Compound, Symmetry, Case, Functional, Remark, Result, lab value
Be4CdTe5, I-4m2, +1.6% uniaxial strain along [001], r²SCAN, without LO-TO splitting, top optical phonon 511 cm⁻¹, -
YCo, Cmcm, lattice parameters set to YGe values, r2SCAN+rVV10, -, density of states within about 0.2 eV of the Fermi level 0.969 states/eV per atom; mean Fermi velocity 2.693 10⁵ m/s; spin polarisation near the Fermi level -37.54 %; largest spin moment on one atom 1.446 μB, -
NaZr2BiTe2, R-3m, -, rMS-RPBEl, -, density of states within about 0.2 eV of the Fermi level 0.382 states/eV per atom, -
VPbO2, R-3m, under uniaxial strain of +2% in the [11-20] direction, LDA, -, net moment 0.44 μB per atom, -
Ca2SSe, P4/mmm, -, HSE, -, theoretical smallest direct gap 3.213 eV, -
Ti3Ir2ZnGa2Al, Amm2, -, r²SCAN, -, resistivity at 300 K 95.6 μΩ cm, -
Cd2Zn3O5, I-4m2, -, HSE03, -, theoretical band gap 1.38 eV, "Cd0.4Zn0.6O (alloy, wurtzite, P63mc): optical gap 2.95 eV (direct, electrodeposited polycrystalline film, optical transmission)"
Sn3Pb2Si3, P3m1, lattice parameters set to Sn3Ge2Si3 values, r2SCAN+rVV10, -, density of states within about 0.2 eV of the Fermi level 0.118 states/eV per atom, -
Os3As2, P-3m1, +1.5% shear strain between [0001] and [11-20], GGA-PBEsol, -, density of states within about 0.2 eV of the Fermi level 0.706 states/eV per atom; energy relative to the unstrained cell 1.014 meV/atom; shear stress 1.385 GPa, -
InGaNAs, Pm, -, SevenNet-l3i5 (machine-learned potential), -, lowest optical phonon at the zone centre (negative if imaginary) 45.81 cm⁻¹, -
Sr2Au2PSb, Amm2, -, HSE12s, -, volume 25.9 Å³ per atom, -
In3Al2P4Sb, R3m, -, HSE, -, theoretical band gap 0.26 eV, -
Au3NbSe2STe, Cm, -, MS1, -, mean electron mass 0.23 electron masses, -
Sn2PbSi, P3m1, under 4.5 GPa, HSE, -, volume 29.8 Å³ per atom, -
RbAuI2, P63/mmc, -, GGA-PBEsol, -, theoretical band gap 3.06 eV, -
VRu2Zn, P4/mmm, -, r²SCAN, -, energy of formation -0.30 eV per atom, -
GaAlB2Sb4, Pmm2, +1% (001) biaxial strain, AM05, -, theoretical band gap 0.00 eV, -
In2Ga2As3P, C2, -, r2SCAN+D3(BJ), -, energy of mixing from InGaP2 and InGaAs2 in the I-42d structure 2.899 meV/atom, -
CsMgCuSe2, Cmme, -, mBJ, -, theoretical band gap 2.55 eV, -
Ti6Mn3TlSn2, Cmmm, -, PET-OMat-S (machine-learned potential), -, energy of formation -0.19 eV per atom, -
SrAu2ZnAl2, C2/m, -, LDA, -, density of states within about 0.4 eV of the Fermi level 0.333 states/eV per atom, -
TiVAl2, I4/mmm, -, GGA-PBEsol, -, "resistivity times mean free path, ρλ (mean over directions) 10.56 10⁻¹⁶ Ω m²; resistivity times mean free path, ρλ (in the basal plane) 11.01 10⁻¹⁶ Ω m²; resistivity times mean free path, ρλ (along c) 9.755 10⁻¹⁶ Ω m²; Poisson's ratio (Hill average) 0.291", -
MnFeInGa, Pmmm, -2% (010) biaxial strain, PBEsol+DMFT, -, largest lasting moment of a d shell in the paramagnet 3.200 μB; largest instantaneous moment of a d shell 3.422 μB, -
NaAgF6, R-3, -, PET-MAD-S 1.6 (machine-learned potential), -, energy of formation -1.39 eV per atom, -